When Pd₄Ti₃As₄ (I4̄2m) is calculated with r²SCAN + SOC, the valence split off energy is 0.13 eV, the valence spin splitting is 0.00 meV, the valence spin splitting coefficient α is 0.05 eV Å and the conduction spin splitting is 0.00 meV.